Simulation summary

Li$_{2}$Re$_{2}$CN$_{2}$ [P6$_{3}$/mmc] | DFT-r2SCAN | volume: 11.0 Å³ per atom
Na$_{2}$AuBi [Cmcm] | r2SCAN+rVV10 | volume: 26.1 Å³ per atom
RbVS2 [C2/c] | r2SCAN+rVV10 | volume: 26.6 Å³ per atom
oxovanadium(IV) hydroxide [C2/c] | r2SCAN+U | volume: 8.5 Å³ per atom
Ba5Mn6C2P6 [Cm] | DFT-r2SCAN | volume: 23.2 Å³ per atom
Li2NiN [P6/mmm], no spin | DFT-r2SCAN | volume: 10.7 Å³ per atom
OsReO$_{6}$ [P4/mmm] | DFT-r2SCAN | volume: 13.1 Å³ per atom
LiIrSi [Pnma] | DFT-r2SCAN | volume: 14.7 Å³ per atom